[r²SCAN] Ce2NiAs2 (cerium nickel arsenide) (space group P63/mmc, no. 194) (remark: the magnetic order is undecided): net moment = 0.39 μB per atom
[r²SCAN+U] Fe3VO6 (space group P1): net moment = 0.10 μB per atom
[r²SCAN+rVV10] NaI·2H2O (space group P-1, no. 2): net moment = 0.00 μB per atom
[r²SCAN] Ir-Be compound Ir3Be4 (space group R-3, no. 148): net moment = 0.00 μB per atom